formula	space group	case	functional	remark	isotropic hyperfine parameter a(⁶⁹Ga) [MHz]	Ga-69 dipolar hyperfine constant A_dip (A∥ = A_iso + 2A_dip) [MHz]
wurtzite gallium mononitride	P6₃mc, hexagonal	Ti interstitial defect, charge +3, spin 1/2, about Cs symmetry, nucleus: Ga with 4 N at 1.93 to 2.10 Å, 6.31 Å from the atom with the most spin	PBEsol on HSE06 geometries	rough, as it's sensitive to the k-mesh; the isotropic part lacks core polarization	6.27	0.56
β-gallium sesquioxide	C2/m, monoclinic	C interstitial defect, charge +3, spin 1/2, about Cs symmetry, nucleus: Ga with 6 O at 1.87 to 2.16 Å, 2.56 Å from the atom with the most spin	r2SCAN on HSE06 geometries	this charge is never the stable one; the isotropic part lacks core polarization; in a test radical the isotropic part was over 25% off the all-electron value	150	2.50